Computed values

According to sX-LDA, Au2Si (space group Cmcm, No. 63) (remark: doubtful: it includes the strain energy of another functional's geometry) has a total energy with respect to the Fm-3m structure of 0.93 meV atom⁻¹.

At the WC level, NbW3 (space group P4/mmm) (remark: doubtful: it includes the strain energy of another functional's geometry) shows a total energy with respect to the Fm-3m structure of 9.49 meV atom⁻¹.

At the WC level, InMgNi2 (space group P4/mmm, No. 123) (remark: doubtful: it includes the strain energy of another functional's geometry) shows a total energy with respect to the Fm-3m structure of 20.69 meV atom⁻¹.

According to HISS+SOC, ZrGe (space group Cmcm) (remark: doubtful: it includes the strain energy of another functional's geometry) has a total energy with respect to the Fm-3m structure of -36.84 meV atom⁻¹.

According to PBEsol, F6HfSr (space group R-3m, No. 166) has a total energy with respect to the Fm-3m structure of 69.87 meV atom⁻¹.

According to HSE06, AgAuMg2 (space group P4/mmm, No. 123) (remark: doubtful: it includes the strain energy of another functional's geometry) has a total energy with respect to the Fm-3m structure of 15.83 meV atom⁻¹.

According to rSCAN, IrSn2 (space group P42/mnm) (remark: doubtful: it includes the strain energy of another functional's geometry) has a total energy with respect to the Fm-3m structure of 82.42 meV atom⁻¹.

According to WC, rubidium(I) oxide (Rb2O) (space group P6_3/mmc, No. 194) (remark: doubtful: it includes the strain energy of another functional's geometry) has a total energy with respect to the Fm-3m structure of 12.49 meV atom⁻¹.